Formula  Symmetry  Functional  Remark  Top optical phonon [cm-1]
ordered W₀.₅Mo₀.₅S₁.₇₅Se₀.₂₅  No. 156  rVV10  without LO-TO splitting  442